First-principles data

## tetragonal BaFe₂As₂(100), 9.8 Å slab
RPBE results
remark: doubtful
density of electronic states g(E) within roughly 0.2 eV on either side of the Fermi level: 1.043 states/eV per atom

## Ba2Ag2PBi (P-6m2), (11-20) surface, 7.1 Å film
DFT-PBEsol results
remark: doubtful
density of electronic states g(E) within roughly 0.2 eV on either side of the Fermi level: 0.171 states/eV per atom

## 1T-PtSe2 (P-3m1), sheet, 5 layers
DFT-PBE results
density of electronic states g(E) within roughly 0.2 eV on either side of the Fermi level: 0.187 states/eV per atom

## Ba₃Al₂Si₂(100) (Immm, No. 71), 6.4 Å slab
DFT-PBE results
density of electronic states g(E) within roughly 0.2 eV on either side of the Fermi level: 0.563 states/eV per atom

## Mg3Lu (Pm-3m), (111) surface, 13.0 Å film
DFT-PBE results
remark: doubtful
density of electronic states g(E) within roughly 0.2 eV on either side of the Fermi level: 0.916 states/eV per atom

## rock-salt ZrN (Fm-3m), (110) surface, 8.1 Å film
optB88-vdW results
density of electronic states g(E) within roughly 0.2 eV on either side of the Fermi level: 0.553 states/eV per atom

## Mg₃Sc, slab cut parallel to the (111) plane, ~8 Å thick, outermost Mg replaced by Pt
revPBE results
density of electronic states g(E) within roughly 0.2 eV on either side of the Fermi level: 0.811 states/eV per atom

## Ti₂ReRu(110) (Fm3̄m, No. 225), 8.8 Å slab
DFT-PBE results
density of electronic states g(E) within roughly 0.2 eV on either side of the Fermi level: 1.014 states/eV per atom